beta-Si$_{3}$N$_{4}$, P-for-N substitution, charge 0, on the N site with 3 Si at 1.73 to 1.74 Å, atom: P with 3 Si at 2.09 to 2.10 Å, part of the defect by r²SCAN ΔSCF (remark: such values missed their lab check, which had only other elements) -> P 2p BE shift referenced to the phosphorus-on-silicon defect with charge +1 -6.37 eV, initial-state contribution to the P 2p core-level shift relative to substitutional P on the Si site in charge state +1 -5.98 eV, P 2p XPS shift due to final-state effects (referenced to phosphorus substituting for silicon in the +1 charge state) -0.39 eV